Calculated properties

hydrogen-passivated Ge(100)-2×1 surface with a single H on every dimer atom, surface Ge atom (bonded to H and 2 Ge, and to O of the adsorbate; level with the adsorbate-free surface's top heavy atom) beside reacted MoO2Cl2 (inserted into a surface Ge-Ge bond), adsorbate coverage of 0.78 per nm² by PBEsol ΔSCF on r2SCAN+rVV10 geometries (remark: its lab check passed, but had no case like this; a 3p hole stands in for the 3d one; other products may be lower) -> binding energy Eb of the germanium 3d5/2 level with respect to the vacuum level of the surface without adsorbates (calibrated to one measured line) 34.63 eV, Ge 3d5/2 chemical shift referenced to the substrate's own Ge 3d5/2 line 0.93 eV